We ran harmonic transition-state theory on rev-vdW-DF2 on CCCC(CF)O* → CCCC(C)O* + F*, Al/Cu-terminated θ-CuAl₂(101) (remark: this method missed its lab check on barriers; a lower minimum than the products' lies just after the saddle; the barrier may be far too high, as the top wasn't joined to the reactant; no saddle, as the path falls straight to the products) and found that its log10 k_b (s⁻¹ per site, unit coverages) at 300 °C is -9.5.
We ran r2SCAN ΔSCF on r2SCAN+rVV10 geometries on a surface Cu atom (bonded to 9 Cu, and to O of the adsorbate; 0.2 Å above the adsorbate-free surface's top heavy atom; one of 2 alike) beside intact adsorbed Hf(OtBu)4 on pristine Cu(111) (coverage 0.67 × 10¹⁴ cm⁻²) (remark: its lab check passed, but had no case like this) and found that its Cu 2p3/2 core-level binding energy (CLBE, Fermi-level reference, aligned to one measured peak) is 932.39 eV, its copper 2p3/2 core-electron binding energy shift (ΔCEBE) from the same level in the substrate is -0.42 eV, its Cu 2p3/2 CLS in the initial-state approximation, relative to the substrate peak is -0.32 eV and its final-state component of the Cu 2p3/2 CLS (referenced to the substrate line) is -0.10 eV.